Simulation summary

hexagonal MgCrO4 (P6_3mc) / r2SCAN / bulk modulus 88 GPa
orthorhombic Co2ZnB2 (Pmmn) / r2SCAN / volume 8.8 Å³/atom